Computed values

H-covered Si(001)-2×1, with its top layer of Ge, reaction H* + H* → H2(g) (recombinative desorption) at the two atoms of one dimer (Ge-H and Ge-H), 2.36 nm² surface cell / transition-state theory on ωB97M-V//r²SCAN+rVV10 with a CCSD(T) cluster correction (remark: r2SCAN+rVV10 missed its lab check on barriers) / log10 of the rate coefficient for crossing the barrier, in s⁻¹, at 400 °C: -4.9 / log10 of the rate coefficient for crossing the barrier, in s⁻¹, at 600 °C: -0.6 / log10 of the rate coefficient for crossing the barrier, in s⁻¹, at 800 °C: 2.1 / log10 of the rate coefficient for crossing the barrier, in s⁻¹, at 1000 °C: 3.9
otherwise H-covered Si(001)-2×1 with rebonded SB steps, reaction AsH2* + H* → AsH* + H2(g) (elimination from an adsorbed fragment; the group's H leaves with the other site's H) at two neighbouring rebonded atoms at a step's foot (Si-AsH2 and Si-H), 4.73 nm² cell / transition-state theory on r²SCAN+rVV10 (remark: not checked against measurements; a spin crossing wasn't calculated) / log10 of the rate coefficient for crossing the barrier, in s⁻¹, at 400 °C: -1.1 / log10 of the rate coefficient for crossing the barrier, in s⁻¹, at 600 °C: 2.5 / log10 of the rate coefficient for crossing the barrier, in s⁻¹, at 800 °C: 4.8 / log10 of the rate coefficient for crossing the barrier, in s⁻¹, at 1000 °C: 6.3
α-quartz SiO2(10-10) with 7.6 vicinal silanols per nm², etch step (*O)3Si(OH) + HF(g) + NH3(g) → (*O)2SiF(OH) + *OH + NH3(g) (HF breaking the Si-O back bond, with NH3 as the proton's relay), 1.31 nm² surface cell / transition-state theory on r²SCAN+rVV10 (remark: this method missed its lab check on barriers; the products lie above the transition state) / log10 of the elementary-step rate constant in s⁻¹ from the adsorbed state at T = 25 °C: -10.8 / log10 of the elementary-step rate constant in s⁻¹ from the adsorbed state at T = 250 °C: -1.0 / log10 of the elementary-step rate constant in s⁻¹ from the adsorbed state at T = 600 °C: 4.2